crystal; symmetry; method; remark; result
hexagonal Fe5Sc; No. 191; r2SCAN meta-GGA; -; mean atomic volume 14.0 A^3/atom
Pd4In3Sn3; P3m1; BEEF-vdW; doubtful; DOS within ~0.2 eV of E_F 0.369 states/eV per atom
tetragonal CsPbBr3 (cesium lead bromide); No. 140; TPSS; doubtful: it includes the strain energy of another functional's geometry; energy per atom referenced to the Pnma structure -2.68 meV atom⁻¹
orthorhombic PbHg3S2Se2; No. 35; r2SCAN meta-GGA; doubtful: two programs disagree under PBEsol; extinction coefficient k at 589 nm 0.972